Simulation summary

formula & symmetry & case & theory & remark & isotropic ⁴⁵Sc hyperfine coupling constant A_iso [MHz] & b(⁴⁵Sc) (where A∥ = a + 2b) [MHz] \\
\hline
hexagonal GaN & - & pair made of a Sc-on-Ga substitution and an As-on-N substitution, charge +2, spin 1, about Cs symmetry, nucleus: Sc with 4 N at 2.04 to 2.26 Å, 1 As at 2.52 Å and 3 Ga at 2.73 Å, part of the defect, 2.52 Å from the atom with the most spin & r²SCAN on HSE06 geometries & transition-metal guests' couplings missed their lab check & -12.2 & -1.00 \\
MgO & Fm-3m & pair made of a Sc-on-Mg substitution and a B-on-Mg substitution, charge +1, spin 1/2, about Cs symmetry, nucleus: Sc with 6 O at 2.04 to 2.19 Å, part of the defect, 3.45 Å from the atom with the most spin & DD-PBE0 on HSE06 geometries & transition-metal guests' couplings missed their lab check & -2.11 & 0.44 \\
w-AlN & - & pair made of an Al monovacancy and a Sc-on-Al substitution, charge -1, spin 1, about Cs symmetry, nucleus: Sc with 5 N at 1.96 to 2.73 Å, part of the defect, 4.32 Å from the atom with the most spin & HSE & transition-metal guests' couplings missed their lab check & -1.63 & 0.59 \\
rutile GeO2 & - & Sc-on-Ge substitution, charge 0, spin 1/2, about Cs symmetry, nucleus: Sc with 6 O at 1.96 to 2.16 Å, part of the defect, 2.16 Å from the atom with the most spin & DD-PBE0 on HSE06 geometries & transition-metal guests' couplings missed their lab check & -11.4 & 0.30 \\
baddeleyite (O2Zr) & - & pair made of the H interstitial and a Sc-on-Zr substitution, charge -1, spin 1/2, about C1 symmetry, nucleus: Sc with 7 O at 2.09 to 2.23 Å and 1 H at 2.27 Å, part of the defect, 4.18 Å from the atom with the most spin & HSE & transition-metal guests' couplings missed their lab check; this charge is never the stable one & 1.22 & 0.44 \\